Compound & Symmetry & Method & Bandwidth of hyperbolic dispersion [eV] & Interband ε2 averaged over 800–2500 nm \\
\hline
Au1 S2 Sc4 Se1 & P2/m & r2SCAN & 0.00 & 26 \\
intermetallic Y3Mg2Pt3In & Amm2 & r2SCAN & 0.00 & 38 \\
intermetallic Nb11Ru & Immm & r2SCAN & 0.00 & 38 \\
intermetallic BaAu2ZnGa & I-4m2 & r2SCAN & 0.00 & 32 \\
CaCu6As2 (calcium copper arsenide) & P4/mmm & r2SCAN & 0.00 & 26 \\
intermetallic Ca2MgZn16 & R3m & r2SCAN & 0.00 & 55 \\
intermetallic HfCu6Ga6 & Immm & r2SCAN & 0.00 & 39 \\
Y2NiPt4Si3 (yttrium nickel platinum silicide) & P-4m2 & r2SCAN & 0.00 & 32 \\